Gd$_2$W$_3$O$_{12}$ [Pbcn, orthorhombic]; r²SCAN; minimum optical vibrational frequency 27 cm-1